Calculated properties

At the GGA-PBEsol level, KLi3O2 (Pn-3m) shows a computed bandgap of 2.37 eV.
At the r²SCAN level, LaYTl2Te3S (Pm) shows an average distance between S and its 6 nearest neighbours of 3.294 angstrom and an average distance between Te and its 6 nearest neighbours of 3.298 angstrom.
According to GGA-PBEsol, Hf2TaNbC4 (P2/m) (remark: without LO-TO splitting) has a highest phonon wavenumber at q = 0 (without LO–TO splitting) of 708 1/cm.
At the SevenNet-l3i5 (machine-learned potential) level, ZnNi2Ga (P4/mmm) (remark: doubtful: it relaxed to a cell whose proportions differ from the given one's by over 8%) shows a softest optical mode frequency at q = 0 (negative if unstable) of 111.2 1/cm.
At the r²SCAN level, CsCa4P2As (P4/mmm) shows a formation enthalpy of -1.09 eV atom⁻¹.
At the GGA-PBEsol level, ZnInAsTe (R3m) (remark: doubtful: the gap is so narrow that the bands may be inverted) shows an average electron effective mass of 0.03 m₀.
According to BEEF-vdW, AgAuSn8 (C222) (-1% biaxial strain in the (100) plane) (remark: doubtful: it relaxed to a cell whose proportions differ from the given one's by over 8%) has a computed bandgap of 0.00 eV.
At the GGA-PBEsol level, MgRuO4 (Pnc2) (+0.8% biaxial strain in the (001) plane) (remark: without LO-TO splitting) shows a highest phonon wavenumber at q = 0 (without LO–TO splitting) of 717 1/cm.
According to mBEEF, Ba2Au2CoO2Se2 (I4/mmm) (remark: doubtful: it includes the strain energy of another functional's geometry) has a formation enthalpy of -1.26 eV atom⁻¹.
According to rev-vdW-DF2, gamma-InSe (R3m) has a cell volume per atom of 29.9 Å³/atom.
At the r2SCAN+D3(BJ) level, ordered Rb0.5Li0.5Cl (P4/nmm) (+2.4% uniaxial strain parallel to [001]) shows a computed direct gap E_g,dir of 5.934 eV.
According to r²SCAN, InGa5B2Sb8 (R3m) has a unit-cell edge length a of 4.223 angstrom, a lattice parameter c of 83.51 angstrom, a mass per unit volume of 5.636 g cm⁻³, a mean NN distance of 2.529 angstrom, a distance from gallium to the closest atom in its first coordination shell of 2.611 angstrom and a distance from gallium to the furthest atom in its first coordination sphere of 2.646 angstrom.
According to HSE06, In3Al2GaSb6 (P31m) (-0.75% biaxial strain in the (0001) plane) has a cell volume per atom of 31.7 Å³/atom.
At the TASK level, MnFeCoNi (I-4m2) shows a magnetization M of 2.21 μB per atom. Measurements on MnFeCoNi (fcc, Fm-3m) find a saturation moment per atom of 0.19 μB (as-cast, not at 0 K).
According to PBEsol0, GaAl3AsSb3 (R3m) has a computed direct gap E_g,dir of 1.490 eV.
At the r²SCAN level, SnCdS2 (P-3m1) (keeping the SnHgS2 lattice) (remark: doubtful) shows a computed bandgap of 0.00 eV.
At the HSE06+D3(BJ) level, Ti3Te5Se (P31m) shows a density of states within about 0.4 eV of the Fermi energy of 0.299 states/eV per atom, a polycrystalline shear modulus in the Voigt-Reuss-Hill approximation of 33.02 GPa, an E_Hill of 78.86 GPa, a largest normal-mode wavenumber at the simulation cell's Brillouin-zone center of 313.5 1/cm, an energy relative to the composition-weighted average of TiTe2 and TiSe2 in their P-3m1 forms of 8.717 meV/atom and a VRH Poisson's ratio of 0.194.
At the PET-OMAD-S (machine-learned potential) level, AuCu I (-2% uniaxial strain parallel to [100]) shows a softest optical mode frequency at q = 0 (negative if unstable) of 138.0 1/cm.
At the GGA-PBEsol level, RbFeF6 (R-3m) (remark: doubtful) shows a directional harmonic mean hole mass ⟨1/m_h*⟩⁻¹ of 4.448 m₀.
At the r2SCAN+D3(BJ)-ATM level, Rb2H2Te (C2/c) (remark: doubtful) shows a directional harmonic mean hole mass ⟨1/m_h*⟩⁻¹ of 3.016 m₀.
At the r²SCAN level, K2ScH5 (P4/mmm) shows a computed direct gap E_g,dir of 2.742 eV.
According to DSH, CdInGaSe2Te2 (C2) (+1.2% uniaxial strain along [001]) has a computed bandgap of 2.05 eV.
At the HSE06 level, scheelite ScVO4 shows a mass per unit volume of 4.263 g cm⁻³, a mean NN distance of 1.792 angstrom, a unit-cell edge length a of 4.837 angstrom, a lattice parameter c of 10.65 angstrom and an average distance between Sc and its 8 nearest neighbours of 2.232 angstrom. Experiment gives ScVO4 (I41/amd) a density of 3600 kg/m³.
At the PET-MAD-S 1.6 (machine-learned potential) level, LiMgLaPd2 (F222) shows a cell volume per atom of 20.4 Å³/atom.